* Sn4Ag (#68): mBEEF mean atomic volume 25.2 Å³/atom